With r2SCAN+rVV10, we obtain for the etch step (*O)2SiF2 + CH3F(g) → (*O)SiF3 + *OCH3 (CH3F breaking the Si-O back bond; once the site has reacted with 1 HF) on α-cristobalite SiO2(101) at a single-silanol coverage of 4.9 groups/nm² (supercell cross-section 1.63 nm²) (remark: charges from the smooth valence density) a total Bader charge of the atoms that came from the gas (at the transition state) of -0.10 e and a total Bader charge of the atoms that came from the gas (with the products adsorbed) of -0.23 e.